DFT results

* La<sub>9</sub>Pt<sub>26</sub>B<sub>10</sub> (I4/mmm): DFT (r2SCAN) theoretical density 14.20 g/cm^3, energy relative to competing phases 40 meV per atom, cohesive energy 6.37 eV atom⁻¹, N(E<sub>F</sub>) 0.27 per eV per atom
* MgNb<sub>4</sub>O<sub>8</sub> (F-43m): DFT (r2SCAN) theoretical density 5.55 g/cm^3, cohesive energy 6.45 eV atom⁻¹